Formula  Space group  System  Method  Remark  Result
HfTiW6  Cmmm  -  HSE06  -  density of states within about 0.2 eV of the Fermi energy 0.627 states/eV per atom
Si6W2Zr  C222  -  PET-MAD-S 1.6 (machine-learned potential)  -  lowest zone-center optical phonon frequency (negative if imaginary) 147.4 1/cm
SrCaMgP2  Cmc21  -  r2SCAN+D3(BJ)-ATM  doubtful: it includes the strain energy of another functional's geometry  formation energy -1.29 eV per atom
KLiO  F-43m  in the unit cell of LiAgO  SOGGA  -  lowest zone-center optical phonon frequency (negative if imaginary) 271.2 1/cm